compound	symmetry	system	functional	remark	ΔEf [eV]
HfPdNiAl	P-6m2	neutral Ni-on-Pd antisite, 32-atom cell, from the pure elements	HSE06	doubtful: it includes the strain energy of another functional's geometry	0.59
Pt2SSe	P-4m2	neutral vacant Pt site, 32-atom cell, from the pure elements	GGA-PBEsol	-	1.58
Pd4Zn2SnGe	P4/mmm	neutral Zn vacancy (8-fold site), 32-atom cell, from the pure elements	r²SCAN+D3(BJ)	doubtful: it includes the strain energy of another functional's geometry	0.85
FeCoAl2	P4/mmm	neutral Co on the Al site, under +2.25% of biaxial strain in the (001) plane, 32-atom cell, from the pure elements	r²SCAN	doubtful: it includes the strain energy of another functional's geometry	0.91
La5Pd2Au	I4/mcm	neutral vacant La site (12-fold site), 32-atom cell, from the pure elements	r²SCAN	-	1.24
Ca2Au3Zn6	P31m	neutral Zn on the Au site, 33-atom cell, from the pure elements	HSE06	doubtful: it includes the strain energy of another functional's geometry	0.86
MgZrPtPd	F-43m	neutral Pt on the Zr site, 32-atom cell, from the pure elements	r²SCAN+rVV10	-	1.43
In2GaAlN4	Amm2	neutral vacant N site (next to 2 Ga and 2 In), 32-atom cell, from the pure elements	r²SCAN	-	2.50
Rb4CuSi2O7	P-1	neutral O interstitial, 28-atom cell, from the pure elements	GGA-PBEsol	-	0.78
Ti4CrCN4	R-3m	neutral vacant N site (next to 3 Cr and 3 Ti), 40-atom cell, from the pure elements	r²SCAN	-	2.61
Sc4As2SeS	P2/m	neutral N interstitial, 32-atom cell, from the pure elements	PET-OMAD-S (machine-learned potential)	-	0.80
VW5N6	P-6m2	neutral W vacancy (site 3 of 3), 48-atom cell, from the pure elements	r²SCAN+SOC	doubtful: it includes the strain energy of another functional's geometry	-1.40